1. perovskite LaErO3: r2SCAN shear modulus 72 GPa, Young's modulus 186 GPa
2. Al20 Gd12 O47 S1 (space group No. 1): r2SCAN shear modulus 103 GPa, Young's modulus 258 GPa
3. Cu4 Gd1 Si4 Zr1 (space group No. 123): r2SCAN shear modulus 80 GPa, Young's modulus 202 GPa
4. orthorhombic CaTiO3 (space group Pnma): r2SCAN+U shear modulus 113 GPa, Young's modulus 282 GPa; vs observed: shear modulus 104 GPa (perovskite, isotropic aggregate)